First-principles data

formula	system	method	remark	transition-state energy (relative to the free gas and the empty glass) [eV]	activation barrier (from the molecule's lowest state beside the bond) [eV]
low-density non-crystalline SiO$_{2}$	reaction Si-O + H2O → Si-OH + H-O of one molecule with one Si-O bond, attack at the Si of one SiO4 unit, 1.63 Å bond taken as typical, leaving O shared by 2 Si with a bridging angle of 127°	PBE0-D3(BJ) on r²SCAN+rVV10 geometries	barely checked against measurements; the glass is a bond-switching model; probably about 0.2 eV too low, to judge by coupled cluster on molecules	1.43	1.87